## triclinic C9H6AuClN3PS3 (P-1, No. 2), at 4 GPa
M11-L results
hole conductivity effective mass (directional harmonic mean): 1.710 m_0